Q: What does DFT (PBE) give for triclinic Na7LiB4O10 (space group P1, #1)?
A: The volume is 11.6 Å³/atom.